DFT-r2SCAN run on amorphous 5:1:6 indium-gallium-zinc oxide, Zn atom (bonded to 3 O; to 4 O without the defect; 3.77 Å from the defect) at interstitial H (charge -1; as a hydroxyl; nearest metals Zn at 2.5 Å, In at 2.6 Å, In at 2.6 Å, Ga at 2.7 Å and Zn at 2.9 Å) (remark: not checked against measurements; a learned potential made the glass; it may ionize in a larger cell; metals trap two of the electrons, and in HSE06 such forms are almost never as stable as charge +1; without the cell's charged background, about 0.2 eV higher per unit of positive charge; with the core hole its sign may differ) finished: initial-state Zn 1s core-level shift (CLS) from the mean Zn binding energy in the defect-free film = 0.74 eV, initial-state ΔBE(Zn 1s) vs. the same atom without the defect = 0.88 eV
DFT-r2SCAN run on amorphous InGaZnO4, Zn atom (bonded to 5 O; to 4 O without the defect; 3.70 Å from the defect) at interstitial H (charge -1; as H on metal; nearest metals In at 1.9 Å, Zn at 2.1 Å, Ga at 2.1 Å, Zn at 2.3 Å and In at 3.1 Å) (remark: not checked against measurements; a learned potential made the glass; usually not the lowest form at this charge; without the cell's charged background, about 0.2 eV higher per unit of positive charge; with the core hole its sign may differ) finished: initial-state Zn 1s core-level shift (CLS) from the mean Zn binding energy in the defect-free film = -0.21 eV, initial-state ΔBE(Zn 1s) vs. the same atom without the defect = 0.03 eV
DFT-r2SCAN run on amorphous 1:3:2 indium-gallium-zinc oxide, Zn atom (neighbours O at 1.90, 2.01, 2.08 and 2.20 Å; nearest metal Zn at 3.04 Å; 3.81 Å from the defect) at an O vacancy (charge +2; the missing O was bonded to 3 Ga; nearest metals Ga at 1.7 Å, Ga at 1.9 Å, Zn at 3.1 Å, Zn at 3.3 Å and Ga at 3.4 Å) (remark: not checked against measurements; a learned potential made the glass; includes a lasting rearrangement of the glass; without the cell's charged background, about 0.2 eV higher per unit of positive charge; with the core hole its sign may differ) finished: initial-state Zn 1s core-level shift (CLS) from the mean Zn binding energy in the defect-free film = 0.71 eV, initial-state ΔBE(Zn 1s) vs. the same atom without the defect = 0.86 eV
DFT-r2SCAN run on amorphous GaZnO_x (Ga/Zn = 2/1), Zn atom (bonded to 4 O; 3.62 Å from the defect) at an O vacancy holding one H (charge +1; as H on metal; the missing O was bonded to 2 Ga and 1 Zn; nearest metals Ga at 1.8 Å, Zn at 2.0 Å, Ga at 2.5 Å, Zn at 3.1 Å and Ga at 3.3 Å) (remark: not checked against measurements; a learned potential made the glass; without the cell's charged background, about 0.2 eV higher per unit of positive charge; with the core hole its sign may differ) finished: initial-state Zn 1s core-level shift (CLS) from the mean Zn binding energy in the defect-free film = 0.22 eV, initial-state ΔBE(Zn 1s) vs. the same atom without the defect = 0.00 eV
DFT-r2SCAN run on amorphous 2:1:1 indium-gallium-zinc oxide, Zn atom (bonded to 5 O; 3.51 Å from the defect) at an O vacancy holding one H (charge -1; as H on metal; the missing O was bonded to 3 In and 1 Zn; nearest metals Zn at 1.9 Å, In at 2.2 Å, In at 2.2 Å, In at 2.8 Å and Zn at 3.5 Å) (remark: not checked against measurements; a learned potential made the glass; it may ionize in a larger cell; metals trap two of the electrons, and in HSE06 such forms are almost never as stable as charge +1; without the cell's charged background, about 0.2 eV higher per unit of positive charge; with the core hole its sign may differ) finished: initial-state Zn 1s core-level shift (CLS) from the mean Zn binding energy in the defect-free film = -0.14 eV, initial-state ΔBE(Zn 1s) vs. the same atom without the defect = 0.07 eV
DFT-r2SCAN run on amorphous InZnO_x (In/Zn = 1/3), Zn atom (bonded to 4 O; 2.38 Å from the defect) at interstitial H (charge -1; as a hydroxyl; nearest metals Zn at 2.4 Å, Zn at 2.5 Å, Zn at 2.6 Å, Zn at 2.6 Å and Zn at 2.7 Å) (remark: not checked against measurements; a learned potential made the glass; it may ionize in a larger cell; metals trap two of the electrons, and in HSE06 such forms are almost never as stable as charge +1; without the cell's charged background, about 0.2 eV higher per unit of positive charge; with the core hole its sign may differ) finished: initial-state Zn 1s core-level shift (CLS) from the mean Zn binding energy in the defect-free film = 0.12 eV, initial-state ΔBE(Zn 1s) vs. the same atom without the defect = 0.07 eV
DFT-r2SCAN run on amorphous 1:1:4 indium-gallium-zinc oxide, Zn atom (bonded to 4 O; 3.64 Å from the defect) at an O vacancy holding one H (charge -1; as H on metal; the missing O was bonded to 1 Ga and 2 Zn; nearest metals Zn at 1.6 Å, Zn at 1.7 Å, Zn at 2.1 Å, Zn at 2.2 Å and Zn at 3.3 Å) (remark: not checked against measurements; a learned potential made the glass; it may ionize in a larger cell; metals trap two of the electrons, and in HSE06 such forms are almost never as stable as charge +1; includes a lasting rearrangement of the glass; without the cell's charged background, about 0.2 eV higher per unit of positive charge; with the core hole its sign may differ) finished: initial-state Zn 1s core-level shift (CLS) from the mean Zn binding energy in the defect-free film = 0.16 eV, initial-state ΔBE(Zn 1s) vs. the same atom without the defect = -0.16 eV
DFT-r2SCAN run on amorphous 2:1:3 indium-gallium-zinc oxide, Zn atom (bonded to 4 O; 3.66 Å from the defect) at an O vacancy (charge +2; the missing O was bonded to 2 In, 1 Ga and 1 Zn; nearest metals In at 2.2 Å, Ga at 2.3 Å, In at 2.3 Å, Zn at 2.9 Å and Zn at 3.4 Å) (remark: not checked against measurements; a learned potential made the glass; includes a lasting rearrangement of the glass; without the cell's charged background, about 0.2 eV higher per unit of positive charge; with the core hole its sign may differ) finished: initial-state Zn 1s core-level shift (CLS) from the mean Zn binding energy in the defect-free film = 0.10 eV, initial-state ΔBE(Zn 1s) vs. the same atom without the defect = 0.05 eV